First-principles data

MACE-MPA-0 (machine-learned potential) gives Ca2LuPd7P3 (I-4m2) an arithmetic mean of the Voigt and Reuss shear moduli of 32.05 GPa, a polycrystalline Young's modulus (Hill) of 87.04 GPa, an elastic constant C11 of 143.6 GPa, an elastic constant C12 of 74.96 GPa, an elastic constant C13 of 79.06 GPa and an elastic constant C33 of 167.7 GPa.
SevenNet-l3i5 (machine-learned potential) predicts that rhombohedral Au3AsSe3 (R3c) has a volume of 24.7 Å³/atom.
PBEsol+DMFT predicts that orthorhombic Fe5Ir (Amm2) ([100], [001] shear strain component = +0.75%) has a calculated electronic band gap of 0.00 eV.
OFR2 gives trigonal Ba3NbFe2S9 (P-3m1) (under 0.5 GPa) a density of states within about 0.4 eV of the Fermi energy of 0.553 states/eV per atom, an electron spin polarization in an energy window around EF of -33.70 % and a maximum local spin moment of 3.087 μB.
PET-OMat-S (machine-learned potential) predicts that monoclinic BaCuN (C2/c) has a ΔEf of -0.39 eV per atom.
PBEsol predicts that hexagonal V2In2C (P63/mmc) has a volume of 15.2 Å³/atom.
BEEF-vdW predicts that tetragonal NaHgPS4 (I-4) has an electron effective mass of 0.50 m₀.
r2SCAN predicts that tetragonal Mn3Co4Ga (P4/mmm) has a density of states within about 0.4 eV of the Fermi energy of 0.763 states/eV per atom, an electron spin polarization in an energy window around EF of 38.39 % and a maximum local spin moment of 3.141 μB.
PET-OMat-S (machine-learned potential) gives tetragonal Mn2Co4GeSb (P4/mmm) an elastic constant C44 of 115.9 GPa, a Poisson's ratio νH in the Hill approximation of 0.296, a longitudinal acoustic velocity (polycrystalline average) of 5.642 km s⁻¹, a speed of sound (shear waves, polycrystal) of 3.037 km s⁻¹ and a ΘD (elastic) of 432.8 K.
vdW-DF-cx gives tetragonal NbCoSe2 (P-4m2) a magnetization M of 0.06 μB per atom.
SCAN predicts that Hf2TiW3C2 (P3m1) (+0.75% biaxial strain in the (0001) plane) has a calculated electronic band gap of 0.00 eV.
rigid-ion Morse (force field) gives BaSrZrTiO6 (F-43m) (+1.5% uniaxial strain along [001]) a ΔE vs. the undeformed cell of 1.805 meV per atom and a uniaxial normal stress (compression negative) of 2.801 GPa.